Calculated properties

Within optB88-vdW, Al on the Sn site in wurtzite tin monocarbide (P63mc, #186) (1 of 18 replaced) is found to have a ΔE_sub of -1.18 eV. A (100) slab of tetragonal ZrWTe8 (P422, #89) (19.4 Å thick film) was studied in revPBE, where its theoretical energy gap equals 0.00 eV. Within DFT (PBEsol), a (010) slab of monoclinic NbWGe2Si2 (Cm, #8) (9.8 Å thick film) is found to have an electron work function of 4.60 eV. A (100) slab of tetragonal La3Ni2B2N3 (I4/mmm, #139) (5.6 Å thick film) was studied in DFT (PBEsol), where its N(E) within ~0.2 eV of EF equals 0.506 states/eV per atom. Within r2SCAN meta-GGA, Zr substituting for Ti in B11 TiAu (P4/nmm) (1 in 16) is found to have a N(E) within ~0.4 eV of EF of 0.549 states/eV per atom. A (010) slab of orthorhombic ordered Mo0.75W0.25Si2 (Immm, #71) (3.9 Å thick film) was studied in r2SCAN meta-GGA (remark: doubtful: it includes the strain energy of another functional's geometry), where its surface energy per unit area equals 2.45 J m⁻². A (100) slab of tetragonal lithium orthothiophosphate (I-42m, #121) (11.1 Å thick film) was studied in PW91 (remark: doubtful: it includes the strain energy of another functional's geometry), where its surface energy per unit area equals 0.44 J m⁻². cubic tin(IV) sulfide (Fd-3m, #227) was studied in SevenNet-0 (machine-learned potential), where its volume per atom equals 24.5 Å³/atom.